1. Ge3Si3N8 (R3): DFT (PBEsol) (remark: doubtful) directional harmonic mean hole mass ⟨1/mh*⟩⁻¹ 1.473 m₀
2. Mo3WTe8 (Imm2), -1% biaxial strain in the (010) plane: rev-vdW-DF2 directional harmonic mean hole mass ⟨1/mh*⟩⁻¹ 0.661 m₀, ΔE vs. the undeformed cell 2.550 meV atom⁻¹, avg. in-plane stress (+ = tension) -1.569 GPa
3. ordered Ge0.5Sn0.5O (#99), with the lattice vectors of CdSnO2: LDA+U directional harmonic mean hole mass ⟨1/mh*⟩⁻¹ 1.126 m₀
4. Sn2OF2 (#12), +1% biaxial strain parallel to (001): rev-vdW-DF2 (remark: doubtful: the k-points may have missed a band edge, or a crossing of bands) directional harmonic mean hole mass ⟨1/mh*⟩⁻¹ 1.047 m₀